{"compound": "(01-11)-oriented trigonal Ti3TaAl2C2 surface", "space_group": "No. 156", "method": "r2SCAN+rVV10", "specific surface energy [J/m²]": 2.58}
{"compound": "(11-21)-oriented hexagonal SrPd2Pt3 surface", "space_group": "No. 191", "method": "PBEsol", "specific surface energy [J/m²]": 1.64}
{"compound": "monoclinic Pb2Ti3O8", "space_group": "No. 12", "method": "QSGW", "Eg^dir (QSGW) [eV]": 3.88}
{"compound": "hexagonal NaTaSe2", "space_group": "No. 194", "method": "r2SCAN+rVV10", "net magnetization [Bohr magnetons per atom]": 0.00}
{"compound": "orthorhombic InAl2N3", "space_group": "No. 36", "method": "DD-r2SCANH with spin-orbit coupling", "calculated energy gap [eV]": 3.66}
{"compound": "monoclinic Sr12BiCu12Sc11Se36", "space_group": "No. 12", "method": "HSE06", "calculated energy gap [eV]": 1.66}
{"compound": "(110)-oriented tetragonal TiTa2N surface", "space_group": "No. 129", "method": "r²SCAN", "work function [eV]": 4.17}
{"compound": "trigonal Y3C2", "space_group": "No. 164", "method": "r²SCAN", "incompressibility [GPa]": 57}
{"compound": "(11-20)-oriented rhombohedral SrBiFeTiO6 surface", "space_group": "No. 146", "method": "r2SCAN+U", "remark": "with the H2O split", "Ead of H2O on a metal(loid) cation [eV]": -2.33}
{"compound": "tetragonal Cd3BeS4", "space_group": "No. 121", "system": "Ga_Cd center", "method": "the study of a defect (r2SCAN, against HSE06's band edges)", "E_f(defect) at EF = (EV + EC)/2 for the most favorable chemical potentials [eV]": -0.39, "ΔHf of the defect at EF = E_VBM + Eg/2 on its energetically preferred site, in its most favorable growth limit [eV]": -0.39}
{"compound": "(1-11)-oriented triclinic Tl3SiTe3 surface", "space_group": "No. 2", "method": "r2SCAN+rVV10", "specific surface energy [J/m²]": 0.32}
{"compound": "(114)-oriented orthorhombic Li4Pr3Ge4 surface", "space_group": "No. 71", "method": "r²SCAN", "specific surface energy [J/m²]": 1.09}
{"compound": "rhombohedral Sb10Se3", "space_group": "No. 166", "method": "r2SCAN+rVV10", "net magnetization [Bohr magnetons per atom]": 0.00}
{"compound": "YZrN2", "space_group": "R-3m", "system": "(10-14) surface", "method": "RPBE", "ΔE_H (RPBE) [eV]": 0.03, "OH adsorption energy (RPBE) [eV]": -1.307, "E_ads(H) − E_ads(OH) (RPBE) [eV]": 1.34}
{"compound": "(201)-oriented orthorhombic AuSi surface", "space_group": "No. 62", "method": "r²SCAN", "specific surface energy [J/m²]": 0.71}
{"compound": "monoclinic Zr6C3O2", "space_group": "No. 12", "method": "PBEsol", "net magnetization [Bohr magnetons per atom]": 0.00}